Calculated properties

gas-phase dissociation SiEt4 → SiEt3 + C2H5 / CCSD(T)//ωB97X-D3(BJ) (remark: not checked against measurements) / bond dissociation energy at 0 K: 3.79 eV
gas-phase dissociation WO2Et2 → W(O)Et2 + O / CCSD(T)//ωB97X-D3(BJ) (remark: not checked against measurements; a ground state's spin is unsure) / bond dissociation energy at 0 K: 7.66 eV
the gas-phase dissociation ScCl2(NMe2) → ScCl2 + NMe2 / PBE0-D3(BJ)//ωB97X-D3(BJ) (remark: not checked against measurements) / bond dissociation energy at 0 K: 3.88 eV
gas-phase dissociation GeMe3(NCO) → GeMe3 + NCO / CCSD(T)//ωB97X-D3(BJ) (remark: not checked against measurements) / bond dissociation energy at 0 K: 4.63 eV
gas-phase dissociation Co(CO)(NO)(PMe3) → Co(CO)(NO) + PMe3 / r2SCAN-D4//ωB97X-D3(BJ) (remark: not checked against measurements) / bond dissociation energy at 0 K: 1.93 eV
the gas-phase dissociation GeCl3(hfac) → GeCl3 + hfac, hfac: hexafluoroacetylacetonato / ωB97M-V//ωB97X-D3(BJ) (remark: not checked against measurements) / bond dissociation energy at 0 K: 2.96 eV
the gas-phase dissociation BCl2(NC4H8) → BCl2 + NC4H8, ligand: pyrrolidino / CCSD(T)//ωB97X-D3(BJ) (remark: not checked against measurements) / bond dissociation energy at 0 K: 5.44 eV
gas-phase dissociation Cu(acac)(thf) → Cu(acac) + THF, acac: acetylacetonato, thf: tetrahydrofuran / r2SCAN-D4//ωB97X-D3(BJ) (remark: not checked against measurements) / bond dissociation energy at 0 K: 0.99 eV
the gas-phase dissociation Si(CH2SiMe3)F3 → Si(CH2SiMe3)F2 + F / CCSD(T)//ωB97X-D3(BJ) (remark: not checked against measurements) / bond dissociation energy at 0 K: 7.10 eV
gas-phase dissociation Nb(O)H(OiPr)2 → NbH(OiPr)2 + O / PBE0-D3(BJ)//ωB97X-D3(BJ) (remark: not checked against measurements) / bond dissociation energy at 0 K: 7.43 eV
gas-phase dissociation VCp(OH) → V(OH) + Cp / PBE0-D3(BJ)//ωB97X-D3(BJ) (remark: not checked against measurements) / bond dissociation energy at 0 K: 4.48 eV
gas-phase dissociation GaMe3(py) → GaMe3 + pyridine, py: pyridine / B2GP-PLYP-D3(BJ)//ωB97X-D3(BJ) (remark: not checked against measurements) / bond dissociation energy at 0 K: 0.85 eV
the gas-phase dissociation Co(MeCp)(chd) → Co(chd) + MeCp, chd: 1,3-cyclohexadiene / PBE0-D3(BJ)//ωB97X-D3(BJ) (remark: not checked against measurements; the double hybrid and the other functionals disagree; a ground state's spin is unsure) / bond dissociation energy at 0 K: 3.96 eV
gas-phase dissociation GeHEt3 → GeHEt2 + C2H5 / CCSD(T)//ωB97X-D3(BJ) (remark: not checked against measurements) / bond dissociation energy at 0 K: 3.29 eV
the gas-phase dissociation AsMe2(NEtMe) → AsMe(NEtMe) + CH3 / PBE0-D3(BJ)//ωB97X-D3(BJ) (remark: not checked against measurements) / bond dissociation energy at 0 K: 2.53 eV
gas-phase dissociation PMe2(NHtBu) → PMe(NHtBu) + CH3 / CCSD(T)//ωB97X-D3(BJ) (remark: not checked against measurements) / bond dissociation energy at 0 K: 2.94 eV
gas-phase dissociation Pt(CO)2(NMe3) → Pt(CO)2 + NMe3 / B2GP-PLYP-D3(BJ)//ωB97X-D3(BJ) (remark: not checked against measurements) / bond dissociation energy at 0 K: 0.77 eV
gas-phase dissociation MgCpPh → MgCp + Ph / r2SCAN-D4//ωB97X-D3(BJ) (remark: not checked against measurements) / bond dissociation energy at 0 K: 2.85 eV
gas-phase dissociation Se(OH)(OtBu) → Se(OtBu) + OH / CCSD(T)//ωB97X-D3(BJ) (remark: not checked against measurements) / bond dissociation energy at 0 K: 2.89 eV
gas-phase dissociation TeCl(NHtBu) → Te(NHtBu) + Cl / B2GP-PLYP-D3(BJ)//ωB97X-D3(BJ) (remark: not checked against measurements) / bond dissociation energy at 0 K: 2.70 eV
gas-phase dissociation Zr(OMe)4(SMe2) → Zr(OMe)4 + Me2S / B2GP-PLYP-D3(BJ)//ωB97X-D3(BJ) (remark: not checked against measurements) / bond dissociation energy at 0 K: 0.45 eV
gas-phase dissociation Si(OMe)2(OiPr) → Si(OMe)(OiPr) + OCH3 / CCSD(T)//ωB97X-D3(BJ) (remark: not checked against measurements) / bond dissociation energy at 0 K: 2.84 eV
the gas-phase dissociation PdF(hfac) → PdF + hfac, hfac: hexafluoroacetylacetonato / r2SCAN-D4//ωB97X-D3(BJ) (remark: not checked against measurements) / bond dissociation energy at 0 K: 3.28 eV
gas-phase dissociation Y(iPr)Cl2 → Y(iPr)Cl + Cl / PBE0-D3(BJ)//ωB97X-D3(BJ) (remark: not checked against measurements) / bond dissociation energy at 0 K: 5.30 eV